Mg<sub>2</sub>Ti<sub>2</sub>Zr (I4/mmm, No. 139) | r²SCAN (remark: without LO-TO splitting) | highest zone-center phonon: 267 cm⁻¹
Co<sub>4</sub>Al<sub>3</sub>Sn (P4/mmm, No. 123), at the lattice parameters of Co<sub>4</sub>Al<sub>3</sub>Ge | r²SCAN | magnetic moment: 0.2 μB per atom
HgGaCl (P3m1, No. 156) | rev-vdW-DF2 | formation energy: -0.5 eV per atom
B<sub>5</sub>P<sub>2</sub>As<sub>2</sub>Sb (Imm2, No. 44) | r²SCAN | formation energy: -0.1 eV per atom
CaRh<sub>2</sub>GeP (I4mm, No. 107) | HSE06 | volume: 17 Å³ per atom
YPd<sub>5</sub>Sb (P4/mmm, No. 123) | LDA | calculated band gap: 0.0 eV
Sc<sub>2</sub>ZnSnO<sub>6</sub> (R3, No. 146), +1% uniaxial deformation along [0001] | HSE06 | calculated smallest direct gap: 4.836 eV
KFeF6 (R-3m) | B3LYP | bulk modulus: 15 GPa
Mg<sub>2</sub>LuAg (F-43m, No. 216), at the lattice parameters of Mg<sub>2</sub>LaAg | optPBE-vdW | density of states within about 0.2 eV of the Fermi level: 0.739 states/eV per atom | mean Fermi velocity: 5.338 10⁵ m/s
VNbGe4 (C2/m) | BEEF-vdW | density of states within about 0.2 eV of the Fermi level: 0.401 states/eV per atom
ordered Ga<sub>0.625</sub>Al<sub>0.375</sub>P (R3m, No. 160) | HLE16 | hole mass (harmonic mean over directions): 0.373 m_e
Zr<sub>3</sub>Ga (Pm-3m, No. 221) | r²SCAN (remark: doubtful: two programs disagree under PBEsol) | phonon-limited resistivity at 300 K: 33 μΩ cm